First-principles data

Calculations on one aluminum atom incorporated on the iridium sublattice of IrSi at 0.6 Å below the silicon-terminated (011) face (shortest axis b, longest axis c, aluminum relaxes out of the lattice site) with rev-vdW-DF2 (remark: this method missed its lab check on pure metals; reference state: a whole plane shifted sideways, so it may depend on the slab's size) yield an E_segr from a like site at 3.5 Å depth to this site (negative if exothermic) of 0.02 eV.